compound  space group  case  functional  result
AuAsTe4  C2/m  +1.5% uniaxial strain along [100], other dimensions held  r²SCAN  density of states within about 0.2 eV of the Fermi level 0.512 states/eV per atom; energy relative to the unstrained cell 1.579 meV/atom; uniaxial stress, positive in tension 1.237 GPa
L12 Ni3Si  -  applied [110]–[001] shear of +2.25%  r²SCAN  mean distance to the nearest neighbour 2.430 Å; shortest distance from Si to its first shell of neighbours 2.430 Å; longest distance from Si to its first shell of neighbours 2.469 Å
Al3Rh2Ir  P4/mmm, no. 123  -  HSE  formation energy -1.30 eV per atom
CsOsF6  R-3  +1.5% uniaxial strain along [1-100]  r²SCAN  theoretical band gap 2.14 eV
Ga6N2P3As  P3m1, no. 156  ε_biax = +2% in the (0001) plane  MACE-MPA-0 (machine-learned potential)  volume 18.6 Å³ per atom
CaSiGeO5  C2/c, no. 15  -  r²SCAN  highest zone-centre vibration of the computed cell 987.9 cm⁻¹; energy of mixing from CaGe2O5 and CaSi2O5 in the C2/c structure -40.61 meV/atom
ZnIrLa  P-6m2, no. 187  +1.6% uniaxial strain parallel to [1-100]  SOGGA  density of states within about 0.2 eV of the Fermi level 0.476 states/eV per atom; mean Fermi velocity 4.201 10⁵ m/s; energy relative to the unstrained cell 0.222 meV/atom; uniaxial stress, positive in tension 0.034 GPa
Lu2NbVO8  I-4  -  HSE  theoretical band gap 4.51 eV